[r2SCAN meta-GGA] Y4MgPt (space group F-43m): Mg magnetic moment = 0.03 μ_B
[r2SCAN meta-GGA] CaYPtZn (space group Amm2): mean atomic volume = 23.3 Å^3/atom